Computed values

crystal & symmetry & system & method & remark & result \\
\hline
α-cristobalite SiO2(101) with 4.9 single silanols per nm² & - & surface O atom (bonded to Si, and to Ru of the adsorbate; accepting an H bond from O; 0.4 Å below the adsorbate-free surface's top heavy atom) beside the adsorbed product of the step O-H* + RuCpEt(CO)2 → O-Ru(C5H5)(CO)2* + C2H6, coverage 0.61 per nm² & r²SCAN ΔSCF on r²SCAN+rVV10 geometries & its lab check passed, but had no case like this; the product may have lower forms & O 1s core-level binding energy (CLBE, from the surface's pre-adsorption vacuum level, aligned to one measured peak) 536.17 eV; O 1s core-level shift with respect to the substrate line -1.80 eV; initial-state contribution to the substrate-referenced oxygen 1s binding-energy shift -0.79 eV; O 1s final-state shift vs. the substrate line -1.01 eV \\
the reaction CH2C* + O* → CHC* + OH* on Ir(211) & - & - & harmonic transition-state theory on RPBE//rev-vdW-DF2 & a lower path, on which other bonds change too, may exist & log10(k_f/s⁻¹) at 200 °C, per site at unit coverages -6.5; log10(k_f/s⁻¹) at 300 °C, per site at unit coverages -3.1; log10(k_f/s⁻¹) at 400 °C, per site at unit coverages -0.7; lg(k_rev/s⁻¹) at 300 °C, site-normalised, unit coverages -4.3 \\
bare Si(100), with buckled dimers (p(2×2)) & - & surface Si atom (bonded to 3 Si, and to O of the adsorbate; 0.5 Å below the adsorbate-free surface's top heavy atom) beside intact adsorbed EtOH, coverage 0.85 per nm² & HSE06 ΔSCF on r²SCAN+rVV10 geometries & - & Si 2p3/2 core-level binding energy (CLBE, from the surface's pre-adsorption vacuum level, aligned to one measured peak) 105.29 eV; Si 2p3/2 core-level shift with respect to the substrate line 1.00 eV \\
single copper adatom on copper (100) with zirconium on a quarter of the top-layer lattice sites & - & - & r²SCAN+rVV10 & not checked against measurements; a lower route may have been missed; the adatom is metastable, as it's lower once it enters or rearranges the surface; the adatom is partly embedded, or the surface buckles under it; the added element's arrangement is assumed & adatom migration barrier for hopping in the most favourable direction 0.651 eV; exchange diffusion barrier with a surface atom 0.472 eV \\
am-InGaZnO₄ & - & Zn atom (bonded to 5 O; 3.06 Å from the defect) at an O vacancy holding one H (charge +1; as H on metal; the missing O was bonded to 1 In and 2 Zn; nearest metals Zn at 2.0 Å, In at 2.1 Å, Zn at 2.3 Å, Ga at 2.8 Å and Ga at 3.0 Å) & HSE06 on r²SCAN geometries & such values missed their lab check; a learned potential made the glass; the sign means little, as η is near 1 & ⁶⁷Zn quadrupolar coupling constant C_Q -24.4 MHz \\
surface reaction N₂O_ads → NO_ads + N_ads on single-crystal Mo(110) & - & - & harmonic transition-state theory on RPBE//rev-vdW-DF2 & it probably has a faster way to split; only an estimate, as no saddle converged; a reactant or product has no intact minimum & lg(k_rev/s⁻¹) at 300 °C, site-normalised, unit coverages -8.1 \\
dissociation of aqueous [MoO₂(C₆H₇O₇)(OH)] into H⁺ and [MoO₂(C₆H₆O₇)(OH)]⁻ & - & ligand, in any protonation state: citrate & PBE0-D3(BJ)/SMD//B3LYP-D4 with no outer waters and a literature proton hydration energy & the same calculation in ωB97M-V/SMD missed its lab check; the method's mean absolute error on like measurements is 4.1 log units & acid dissociation exponent at 25 °C -3.2 \\
the gas-phase dissociative ionization e⁻ + SnF4(SMe2) → SnF4 + Me2S⁺ + 2 e⁻ & - & - & ωB97M-V//ωB97X-D3(BJ) & not checked against measurements & thermochemical reaction threshold ΔE(0 K) 9.55 eV \\
Mn substituting for Cu at the (112)[1-10] symmetric tilt grain boundary in θ-CuAl2 & - & 1.21 solute atoms per nm² & GGA-PBEsol & not checked against measurements; may include another fault beside the boundary; a lower structure may exist & segregation energy relative to the equivalent site in bulk CuAl₂ (negative if bound), most stable site -0.62 eV \\
Cl adatom on clean InP(110) & - & adsorbate surface density 0.68 × 10¹⁸ m⁻² & ωB97M-V//r²SCAN+rVV10 & the same calculation in r2SCAN+rVV10 missed its lab check & energy of adsorption, negative when adsorption is favorable -2.32 eV; E(adsorbate/surface) − E(surface) − ½E(Cl₂) -1.06 eV \\
amorphous Ga-Zn mixed oxide with a molar Ga-to-Zn ratio of 1:5 & - & O atom (bonded to 4 Zn; 3.60 Å from the defect) at an O vacancy holding one H (charge +1; as H on metal; the missing O was bonded to 1 Ga and 2 Zn; nearest metals Ga at 1.9 Å, Zn at 2.0 Å, Zn at 2.6 Å, Zn at 2.8 Å and Zn at 2.9 Å) & r2SCAN meta-GGA & such values missed their lab check; a learned potential made the glass; includes a lasting rearrangement of the glass; the sign means little, as η is near 1 & NQCC C_Q for ¹⁷O 1.96 MHz; asymmetry η_Q of the quadrupole coupling tensor 0.97 \\
amorphous phase of In-Ga-Zn-O with 1:1:2 cation stoichiometry & - & O atom (bonded to 2 In and 2 Zn; 3.53 Å from the defect) at an O vacancy holding two H (charge +2; as one H on metal and a hydroxyl; the missing O was bonded to 1 In and 3 Zn; nearest metals Zn at 2.0 Å, Zn at 2.0 Å, In at 2.1 Å, Zn at 2.4 Å and Zn at 3.6 Å) & LAK on r²SCAN geometries & such values missed their lab check; a learned potential made the glass & NQCC C_Q for ¹⁷O -2.33 MHz \\
shorted FeCAP made of (001)-oriented Pca21 Hf₀.₅Zr₀.₅O₂ and V(110) electrodes & - & 8 cation planes thick, ordered alloy, bcc V strained to fit the film, abrupt single-domain model, polarization counted from cubic fluorite, planes counted from the interface that the polarization points away from & r²SCAN+rVV10 & not checked against measurements & layer-resolved density of states at E_F for cation layer 1 0.14 per eV per cation; layer-resolved density of states at E_F for cation layer 2 0.010 per eV per cation; layer-resolved density of states at E_F for cation layer 3 0.00087 per eV per cation; layer-resolved density of states at E_F for cation layer 4 0.00014 per eV per cation; layer-resolved density of states at E_F for cation layer 5 0.00045 per eV per cation; layer-resolved density of states at E_F for cation layer 6 0.0044 per eV per cation \\
amorphous HfO2 with 6.7 OH per nm² & - & reaction MoO2Br2 → MoO2Br* + Br*, 1.19 nm² cell, gas at 10 Pa & transition-state theory on optB88-vdW//r²SCAN+rVV10 & r2SCAN+rVV10 missed its lab check on sticking probabilities; a lower path may exist; one patch of a glass that a learned potential made; other bonds change too; the product can fall back, so it assumes a further step that takes 1 s; the saddle may be that of another motion; with estimated vibrations & log10 of the net turnover frequency in s⁻¹ at 150 °C, neglecting competing reactions -1.9; log10 of the net turnover frequency in s⁻¹ at 250 °C, neglecting competing reactions -1.4; log10 of the net turnover frequency in s⁻¹ at 350 °C, neglecting competing reactions -2.1; log10 of the net turnover frequency in s⁻¹ at 450 °C, neglecting competing reactions -3.6 \\
3-layer stack of InSe in AbbA CaaC AbbA stacking & - & sites labeled bottom to top, uppercase for anions, external vertical electric field D/ε0, upward taken as positive, frozen geometry & HSE06 on r²SCAN+rVV10 geometries & not checked against measurements & out-of-plane electronic polarisability per unit area over ε_0 (gradient of the potential step against field) 21.45 angstrom \\
CaAu₂ & Imma, #74 & r2SCAN-optimized geometry with lattice parameters a < b < c & HSE06 + Boltzmann transport with a constant mean free path & the same calculation in r2SCAN missed its lab check & apparent carrier concentration from the magnitude of the mean Hall coefficient at 295 K 1.39 ×10²² cm⁻³; Hall mobility at 295 K divided by the mean free path in nm 2.96 cm² V⁻¹ s⁻¹ \\
surface reaction cyclo[C(CH₂CH₃)(O)CHCHCHCHCH](ads) → cyclo[C(CH₂CH₃)(O)CHCCHCHCH](ads) + H(ads) on Ru(0001) & - & - & optB88-vdW//rev-vdW-DF2 & not checked against measurements & reaction energy with each species adsorbed separately 0.38 eV \\
cubic boron arsenide & - & F replacing As, 1×10²⁰ defects per cm³ in the -1 charge state, 1 unpaired spin each, F displaced from the lattice site, without phonon-carrier scattering & r²SCAN + T-matrix and Boltzmann transport & this method missed its lab check on dopants that give free carriers; leaves out scattering by the defect's spin or reorientation & lattice contribution to the thermal conductivity at 200 K 143 W m⁻¹ K⁻¹; lattice contribution to the thermal conductivity at 400 K 87.8 W m⁻¹ K⁻¹; lattice contribution to the thermal conductivity at 600 K 70.2 W m⁻¹ K⁻¹ \\
acetic acid adsorbed on hydroxylated wurtzite ZnO(0001), with 5.6 bridging OH per nm² & - & coverage 0.92 per nm², reacted: split into C2H3O2 (on Zn) and H (on O), 1 O-H bond opened & RPBE-D3//r²SCAN+rVV10 & not checked against measurements; the slab has an unscreened polarization field; other products may be lower & E_ads for reactive adsorption from the gas phase (negative if exothermic) -2.04 eV \\
the intermediate in the aqueous cleavage of the Si-Si bond of SiH(SiH3)2-SiH3 (a cluster model of silicon) by water & - & 3 further explicit waters, in pure water, direct path with no adduct; at this point: with the bond broken and a new group on the center & B3LYP-D4/C-PCM & - & Si-Si bond distance (bond to the leaving group) 3.986 angstrom; new Si–O bond length 1.682 angstrom; angle between the newly formed bond and the leaving-group bond 50 deg \\
YAgPb & P6̄2m, #189 & after r2SCAN structural relaxation & GGA-PBEsol & - & ballistic conductance per unit area across the (0001) plane 0.115 ×10¹⁵ S/m²; ballistic conductance per unit area across the (101̄0) plane 0.0648 ×10¹⁵ S/m²; ballistic conductance per unit area across the (112̄0) plane 0.0644 ×10¹⁵ S/m²; ballistic conductance per unit area across the (101̄1) plane 0.106 ×10¹⁵ S/m² \\
α-Si3N4 & P31c & Ca on Si's site, on the 6c site with 4 N neighbours at a mean 1.74 Å, with the pure elements as reservoirs & r²SCAN with HSE06 band edges + a polaron self-interaction correction & not converged with the cell's size; not checked against measurements & formation energy ΔE_f with the Fermi level at the center of the bandgap 3.31 eV; most stable charge state with the Fermi level at midgap -1 e \\
AlN(101̄0) with 1 ML of OH on Al and 1 ML of H on N (1 ML = one per top-layer atom of that element) & - & Hf atom (in Cl3Hf; bonded to 3 Cl, and to 2 O of the surface) of the adsorbed product of the step O-H* + HfCl4 → O-HfCl3* + HCl, adsorbed at a surface density of 1.08 × 10¹⁴ per cm² & r²SCAN ΔSCF on r²SCAN+rVV10 geometries & not checked against measurements; the surface is metastable, as it has a lower form; the product may have lower forms; less sure for a transition metal in a compound & E_B(Hf 4f7/2) − E_B(Hf 4f7/2 of Hf bonded to 4 Cl in gas-phase HfCl₄) -2.55 eV; ΔBE_initial(Hf 4f7/2) vs. Hf bonded to 4 Cl in HfCl₄(g) -1.66 eV; final-state contribution to the Hf 4f7/2 core-level shift relative to Hf bonded to 4 Cl in gas-phase HfCl₄ -0.89 eV \\
SrSnO₃ with the perovskite structure & - & orthorhombic Pnma film, (001) epitaxy, isotropic in-plane strain +2%, pseudocubic axes b ≥ a & DFT-LDA & not checked against measurements & lattice parameter a 4.086 angstrom; length of lattice vector b 4.086 angstrom; lattice constant c 3.944 angstrom; volume per formula unit 65.85 Å³; average cation–anion–cation bond angle between linked octahedra 155.7 deg \\
a shorted capacitor of tetragonal (P4mm) PbTiO3 (001) between TiN(001) electrodes & - & 17 cation planes thick, ending in PbO, rock-salt TiN strained to fit the film, abrupt single-domain model, planes counted from the interface that the polarization points away from & r²SCAN+rVV10 & not checked against measurements; the electrode is strained by up to 8.1% & out-of-plane polar displacement of cations relative to anions in cation layer 13 0.46 angstrom; out-of-plane polar displacement of cations relative to anions in cation layer 14 0.33 angstrom; out-of-plane polar displacement of cations relative to anions in cation layer 15 0.42 angstrom; out-of-plane polar displacement of cations relative to anions in cation layer 16 0.31 angstrom; out-of-plane polar displacement of cations relative to anions in cation layer 17 0.29 angstrom \\
Cr(CO)₆ on the bare (010) surface of orthorhombic NiSi (Pnma, b the shortest lattice parameter) & - & molecular adsorption, coverage 0.89 nm⁻² & r²SCAN+rVV10 & not checked against measurements; the thin slab distorts; the surface is metastable, as it has a lower form; at best metastable, as a reacted form is lower in r2SCAN+rVV10 & energy of adsorption, negative when adsorption is favorable -1.05 eV \\
the gas-phase dissociative electron attachment e⁻ + GaHCl → GaCl⁻ + H & - & - & B2GP-PLYP-D3(BJ)//ωB97X-D3(BJ) & not checked against measurements & thermochemical reaction threshold ΔE(0 K) 0.74 eV \\
cobalt disilicide (CoSi₂) & Fm3̄m, #225 & Au replacing Si, chemical potentials bounded by the elemental phases or spontaneous vacancy formation, competing compounds not considered & optB86b-vdW on r²SCAN geometries & not checked against measurements & E_sol(Au), Co-rich, μ_Au = E_bulk(Au) 1.43 eV; E_sol(Au), Si-rich, μ_Au = E_bulk(Au) 2.10 eV \\
amorphous phase of In-Ga-Zn-O with 2:1:2 cation stoichiometry & - & O atom (bonded to 1 In and 3 Zn; 3.57 Å from the defect) at an O vacancy (charge +2; the missing O was bonded to 1 Ga and 3 Zn; nearest metals Ga at 2.1 Å, Zn at 2.2 Å, Zn at 2.3 Å, Zn at 2.7 Å and Zn at 3.2 Å) & r2SCAN meta-GGA & such values missed their lab check; a learned potential made the glass; includes a lasting rearrangement of the glass & NQCC C_Q for ¹⁷O -2.33 MHz; asymmetry η_Q of the quadrupole coupling tensor 0.50 \\
V3B2 & P4/mbm & r2SCAN structure & r2SCAN meta-GGA & - & ⟨v_F⟩ 4.65 ×10⁵ m/s \\
clean (110) facet of W & - & reaction HfCl4 → HfCl3* + Cl* at a full inhibitor layer of benzenethiol (bound by PhSH → C6H5* + S* + ½ H2; 2.0 per nm²), 1.48 nm² supercell & r²SCAN+rVV10 & - & d(Hf–Cl) of the reacting pair at the TS 3.38 angstrom; d(Cl–W) of the reacting pair at the TS 2.44 angstrom \\
M-phase (P21/c) Hf₀.₅Zr₀.₅O₂ (010) film with 6 layers of metal ions and vacuum on both sides & - & alternating Hf and Zr planes, 2 H₂O adsorbed per 27 Å² cell on each surface & r²SCAN+rVV10 & not checked against measurements & average metal–oxygen bond distance for surface O bonded to 3 cations 2.11 angstrom; average Bader charge on surface O atoms bonded to 3 cations -1.31 e; mean metal–ligand bond length of surface OH species attached to 1 metal centre 2.11 angstrom; average Bader charge of surface OH bonded to 1 cation -0.69 e; average M–OH bond length for surface OH coordinated to 2 cations 2.14 angstrom; average Bader charge on surface OH groups coordinated to 2 metal atoms -0.68 e \\